Simulation summary

## Rb2Cs2ThO4 [C2/m]
r2SCAN meta-GGA results
mean distance from the Cs site to its 4 nearest neighbours: 2.994 Å